Calculated properties

## NiSn2 [Fm-3m]
rSCAN results
calculated band gap: 0.00 eV

## LuScIn2N4 [R-3m]
DD-RSH-CAM results
calculated smallest direct gap: 2.884 eV

## CaPd₂Zr₂ [No. 139]
rev-vdW-DF2 results
formation energy: -0.41 eV per atom

## ordered Hf₀.₅Zr₀.₅N [No. 141]
SOGGA results
volume: 11.5 Å³ per atom

## Cd₂HgSe₃ [No. 9], +1.5% biaxial strain in the (001) plane
HSE06 results
calculated band gap: 0.83 eV

## In₂S₂Se₂Zn [No. 1], at 2 GPa
PBEsol results
volume: 23.7 Å³ per atom

## CaPt₃Y₂ [No. 123], on the lattice of CaSc2Pt3
r²SCAN results
mean distance to the nearest neighbour: 2.881 Å
mean distance from the Y site to its 8 nearest neighbours: 2.889 Å

## AuBa₂N [No. 160]
rMGGAC results
mean electron effective mass: 0.39 electron masses